First-principles data

Task: estimate the LDA result for wurtzite GaN with 16.7% Mg and 16.7% Zr on the cation sublattice (zero stress, single Ga$_{32}$Mg$_{8}$Zr$_{8}$N$_{48}$ SQS, monodomain state) (remark: the same calculation in r2SCAN+rVV10 missed its lab check).
Answer: piezoelectric constant d33 12.8 pm/V, piezoelectric constant d31 -4.9 pm/V, piezoelectric constant d15 -4.3 pm/V and piezoelectric constant d33,f of a clamped film (along c) 8.19 pm/V

Task: estimate the r2SCAN result for o-ZrO$_{2}$ (Pca21) with 6.25 cation % Sr filled layer by layer into adjacent cation planes stacked along [001] and compensating vacancies at 3.12% of the O positions (cell and ions relaxed to zero stress, Zr$_{30}$Sr$_{2}$O$_{62}$ cell, single-domain state, 1 along the long axis, 3 along P measured from the fluorite phase) (remark: not checked against measurements; functionals disagree widely).
Answer: piezoelectric constant d33 -0.4 pm/V and piezoelectric constant d33,f of a clamped film (along c) -2.67 pm/V

Task: estimate the HSE06 result for B-doped wurtzite GaN with B on 16.7% of cation sites (zero stress, single Ga$_{40}$B$_{8}$N$_{48}$ SQS, monodomain state) (remark: the same calculation in r2SCAN+rVV10 missed its lab check; functionals disagree widely).
Answer: piezoelectric constant d33 0.9 pm/V and piezoelectric constant d33,f of a clamped film (along c) 0.41 pm/V

Task: estimate the r2SCAN result for wurtzite ZnO with Be on 41.7% of the cation sites (stress-free, one quasi-random Zn28Be20O48 cell, single domain) (remark: the same calculation in r2SCAN+rVV10 missed its lab check).
Answer: piezoelectric constant d33 5.1 pm/V, piezoelectric constant d31 -2.8 pm/V, piezoelectric constant d15 -5.1 pm/V and piezoelectric constant d33,f of a clamped film (along c) 2.74 pm/V

Task: estimate the PBEsol result for Y,Ge-codoped polar orthorhombic (Pca2_1) Hf$_{0.5}$Zr$_{0.5}$O$_{2}$ with Y on 12.5% and Ge on 6.25% of the cation sites and compensating vacancies on 3.12% of the O sites (unstressed, one Hf$_{13}$Zr$_{13}$Y$_{4}$Ge$_{2}$O$_{62}$ special quasi-random structure, single-domain, long axis labelled 1, positive 3 along the polarization relative to the fluorite parent phase) (remark: not checked against measurements; functionals disagree widely).
Answer: piezoelectric constant d33 -3.3 pm/V and piezoelectric constant d33,f of a clamped film (along c) -3.93 pm/V

Q: What does r2SCAN give for Gd-doped wurtzite AlN with Gd on 25% of cation sites (zero stress, single Al$_{36}$Gd$_{12}$N$_{48}$ SQS, monodomain state) (remark: the same calculation in r2SCAN+rVV10 missed its lab check)?
A: The piezoelectric constant d33 is 9.8 pm/V, the piezoelectric constant d31 is -4.4 pm/V, the piezoelectric constant d15 is -5.2 pm/V and the piezoelectric constant d33,f of a clamped film (along c) is 6.07 pm/V.

Q: What does HSE06 give for wurtzite GaN with 8.33% Be and 8.33% Ti on the cation sublattice (zero stress, single Ga$_{40}$Be$_{4}$Ti$_{4}$N$_{48}$ SQS, monodomain state) (remark: the same calculation in r2SCAN+rVV10 missed its lab check)?
A: The piezoelectric constant d33 is 2.7 pm/V, the piezoelectric constant d31 is -1.2 pm/V, the piezoelectric constant d15 is -2.0 pm/V and the piezoelectric constant d33,f of a clamped film (along c) is 2.00 pm/V.

Q: What does r2SCAN give for polar orthorhombic (Pca21) ZrO2 with Lu on 3.12% of the cation sites and Nb on 3.12% of the cation sites (stress-free, one quasi-random Zr30LuNbO64 cell, single domain, axis 1 the long one and 3 along the polarization as counted from fluorite) (remark: not checked against measurements)?
A: The piezoelectric constant d33 is -1.8 pm/V, the piezoelectric constant d31 is -4.5 pm/V, the piezoelectric constant d32 is -2.9 pm/V, the piezoelectric constant d15 is -4.0 pm/V, the piezoelectric constant d24 is 8.9 pm/V and the piezoelectric constant d33,f of a clamped film (along c) is -4.01 pm/V.